Calculated properties

We ran DFT (PBEsol) on In solute substituting for Ta at the 71° mixed dislocation with Burgers vector 1/2⟨111⟩ in tantalum (Im-3m, cubic) (b = 1/2⟨111⟩, line direction ⟨111⟩, slip plane (110), defect spacing of 8.5 Å along the line) and found that its nearest-neighbor distance of In at the dislocation core is 2.89 Å, its Loewdin partial charge of the indium atom at the dislocation core is -0.76 e, its separation between the most favourable binding site and the centre of the dislocation core is 2.4 Å and its excess Voronoi volume of the lowest-energy site, evaluated in the undecorated dislocation core is 9.8 %.